{"formula": "Ge-doped BP (F-43m, 3.12% of B sites substituted, 1.3×10²¹ cm⁻³)", "case": "neutral dopants in a periodic supercell, undoped r2SCAN lattice parameters, without SOC", "xc": "LAK on r²SCAN geometries", "remark": "the same calculation in HSE06 missed its lab check", "calculated ΔEg (undoped host, same electron density, jellium background) [eV]": -0.011, "m*e,opt of the undoped host at matched carrier density with jellium compensation [m_e]": 0.416, "unscreened ħω_p (undoped host, same electron count, jellium background) [eV]": 2.11}
{"formula": "wurtzite CdS (P63mc) with I on 2.78% of the S sites (5.5×10²⁰ cm⁻³)", "case": "periodic array of neutral dopants, at the undoped r2SCAN+rVV10 lattice, no spin-orbit coupling", "xc": "HSE06 on r²SCAN geometries", "remark": "this method missed its lab check", "calculated ΔEg (undoped host, same electron density, jellium background) [eV]": -0.070, "absorption-edge blueshift for the pristine host with as many added electrons and a uniform compensating background [eV]": 1.053, "m*e,opt of the undoped host at matched carrier density with jellium compensation [m_e]": 0.354, "unscreened ħω_p (undoped host, same electron count, jellium background) [eV]": 1.47}